{"formula": "bare Ir(111)", "case": "band of the umbrella of CH3 bonded to Ir (one mode per cell) at the reacting site after the step SiMe3* → SiMe2* + Me* (earlier: SiMe3(NMe2) dissociates at its bond to NMe2), 1.0 nm² cell", "xc": "DFT-PBEsol", "remark": "such values missed their lab check in r2SCAN+rVV10; the product may have lower forms", "harmonic normal-mode frequency [cm-1]": 1131}